{"compound": "bare (100)-oriented copper surface", "system": "surface Cu atom (bonded to 8 Cu, and to Si of the adsorbate; 0.1 Å above the adsorbate-free surface's top heavy atom; one of 2 alike) beside the adsorbed product of the step SiMe3(NMe2) → SiMe3* + NMe2*, surface concentration Γ = 0.99 nm⁻²", "method": "RPBE ΔSCF on r2SCAN+rVV10 geometries", "remark": "its lab check passed, but had no case like this; the product may have lower forms", "Cu 2p3/2 binding energy (referenced to the Fermi level, calibrated to one measured line) [eV]": 932.69, "Cu 2p3/2 binding energy shift relative to the substrate peak [eV]": -0.12}
{"compound": "Cu2O(111) (clean surface)", "system": "surface Cu atom (bonded to O, and to Cl of the adsorbate; 0.7 Å below the adsorbate-free surface's top heavy atom; one of 3 alike) beside the adsorbed product of the step HfCl4 → HfCl3* + Cl*, surface concentration Γ = 0.81 nm⁻²", "method": "HSE06 ΔSCF on r2SCAN+rVV10 geometries", "remark": "its lab check passed, but had no case like this; another termination may be more stable; the surface is metastable, as it has a lower form; its calibration, in a metal, may not carry over; the product may have lower forms; less sure, as electrons probably drifted into a level that the hole pulls down; less sure for a transition metal in a compound", "Cu 2p3/2 core ionization energy (relative to the vacuum level of the surface with no adsorbate, calibrated using one experimental peak) [eV]": 937.36}